Simulation summary

Calculations on NiCu2Si (nickel copper silicide) (I-4m2) with PET-OMat-S (machine-learned potential) yield a modulus of rigidity (Hill average) of 50.24 GPa, a Hill-averaged Young's modulus of 136.8 GPa, a C11 of 195.9 GPa, a C12 of 151.8 GPa, a C13 of 144.7 GPa and a C33 of 206.6 GPa.

With PET-MAD-S 1.6 (machine-learned potential), we obtain for Hf2CAs (R3m) a modulus of rigidity (Hill average) of 115.7 GPa, a Hill-averaged Young's modulus of 278.9 GPa, a C11 of 281.8 GPa, a C12 of 66.81 GPa, a C13 of 101.2 GPa and a C33 of 326.9 GPa.

Calculations on ordered IrBiSe0.25S0.75 (R3) with PET-MAD-S 1.6 (machine-learned potential) yield a modulus of rigidity (Hill average) of 80.13 GPa, a Hill-averaged Young's modulus of 199.8 GPa, a largest normal-mode wavenumber at the simulation cell's Brillouin-zone center of 312.8 cm^-1, an excess enthalpy over a mechanical mixture of P213 IrBiSe and P213 IrBiS of 8.087 meV atom⁻¹, a Voigt-Reuss-Hill Poisson ratio ν_VRH of 0.246 and a longitudinal sound speed in the polycrystalline material of 4.417 km/s.

Calculations on ordered InP0.5Sb0.5 (P3m1) with MACE-MPA-0 (machine-learned potential) yield a modulus of rigidity (Hill average) of 19.38 GPa, a Hill-averaged Young's modulus of 51.35 GPa, a C11 of 74.57 GPa, a C12 of 39.89 GPa, a C13 of 30.29 GPa and a C33 of 90.16 GPa.

Calculations on La6Ga2NO (Fm-3m) with r2SCAN meta-GGA yield a modulus of rigidity (Hill average) of 42.35 GPa, a Hill-averaged Young's modulus of 106.2 GPa, a C11 of 140.7 GPa, a C12 of 37.18 GPa, a C44 of 37.04 GPa and a Voigt-Reuss-Hill Poisson ratio ν_VRH of 0.253.

With PET-OMat-S (machine-learned potential), we obtain for GaSiO3 (P-31m) a modulus of rigidity (Hill average) of 69.34 GPa, a Hill-averaged Young's modulus of 177.9 GPa, a C11 of 333.2 GPa, a C12 of 94.40 GPa, a C13 of 60.05 GPa and a C33 of 189.9 GPa.

Calculations on SrOBr (C2/m) with MACE-MPA-0+D3(BJ) (machine-learned potential) yield a modulus of rigidity (Hill average) of 11.87 GPa, a Hill-averaged Young's modulus of 29.95 GPa and a Voigt-Reuss-Hill Poisson ratio ν_VRH of 0.262.

With GGA-PBEsol, we obtain for SrOs2O6 (strontium osmium oxide) (P-31m) a modulus of rigidity (Hill average) of 35.75 GPa, a Hill-averaged Young's modulus of 95.85 GPa, a C11 of 207.7 GPa, a C12 of 138.5 GPa, a C13 of 64.76 GPa and a C33 of 89.56 GPa.

With GGA-PBEsol, we obtain for ZnAl2SeTe3 (P1) a modulus of rigidity (Hill average) of 21.52 GPa, a Hill-averaged Young's modulus of 53.76 GPa, a Voigt-Reuss-Hill Poisson ratio ν_VRH of 0.249, a longitudinal sound speed in the polycrystalline material of 3.637 km/s and a polycrystalline transverse sound velocity of 2.103 km/s.

Calculations on ordered Pd2Ag2Al0.5Ga0.5 (Cmmm) with PET-OMAD-S (machine-learned potential) yield a modulus of rigidity (Hill average) of 45.09 GPa, a Hill-averaged Young's modulus of 122.0 GPa, a largest normal-mode wavenumber at the simulation cell's Brillouin-zone center of 300.2 cm^-1, an excess enthalpy over a mechanical mixture of I4/mmm Pd2Ag2Al and I4/mmm Pd2Ag2Ga of -0.715 meV atom⁻¹, a Voigt-Reuss-Hill Poisson ratio ν_VRH of 0.353 and a longitudinal sound speed in the polycrystalline material of 4.353 km/s.

Calculations on Sc3NiGa3Si2 (scandium nickel gallium silicide) (P-62m) with PET-OMat-S (machine-learned potential) yield a modulus of rigidity (Hill average) of 55.52 GPa, a Hill-averaged Young's modulus of 139.6 GPa, a C11 of 150.6 GPa, a C12 of 64.72 GPa, a C13 of 65.61 GPa and a C33 of 170.8 GPa.

Calculations on Pb3Ge3Si2 (Pmm2) with PET-OMat-S (machine-learned potential) yield a modulus of rigidity (Hill average) of 12.77 GPa, a Hill-averaged Young's modulus of 34.82 GPa, a Voigt-Reuss-Hill Poisson ratio ν_VRH of 0.363, a longitudinal sound speed in the polycrystalline material of 3.076 km/s, a polycrystalline transverse sound velocity of 1.425 km/s and a Debye temperature ΘD from the average sound velocity of 154.6 K.

With SevenNet-l3i5+D3(BJ) (machine-learned potential), we obtain for Ge4SF6 (R3) a modulus of rigidity (Hill average) of 4.25 GPa, a Hill-averaged Young's modulus of 11.62 GPa, a C11 of 21.34 GPa, a C12 of 13.01 GPa, a C13 of 11.90 GPa and a C33 of 17.32 GPa.

Calculations on AgGaSe2O8 (C2/m) with GGA-PBEsol yield a modulus of rigidity (Hill average) of 23.65 GPa, a Hill-averaged Young's modulus of 59.96 GPa, a Voigt-Reuss-Hill Poisson ratio ν_VRH of 0.268, a longitudinal sound speed in the polycrystalline material of 3.959 km/s and a polycrystalline transverse sound velocity of 2.230 km/s.

With GGA-PBEsol, we obtain for CaNbSbO6 (Cm) a modulus of rigidity (Hill average) of 47.13 GPa, a Hill-averaged Young's modulus of 120.8 GPa, a Voigt-Reuss-Hill Poisson ratio ν_VRH of 0.282, a longitudinal sound speed in the polycrystalline material of 5.750 km/s and a polycrystalline transverse sound velocity of 3.169 km/s.

With GGA-PBEsol, we obtain for ordered Ba0.5Sr0.25Ca0.25CO3 (Pm) a modulus of rigidity (Hill average) of 25.52 GPa, a Hill-averaged Young's modulus of 67.02 GPa, a largest normal-mode wavenumber at the simulation cell's Brillouin-zone center of 1514 cm^-1, an excess enthalpy over a mechanical mixture of P21/m BaCaC2O6 and P21/m BaSrC2O6 of 3.184 meV atom⁻¹, a Voigt-Reuss-Hill Poisson ratio ν_VRH of 0.313 and a longitudinal sound speed in the polycrystalline material of 4.915 km/s.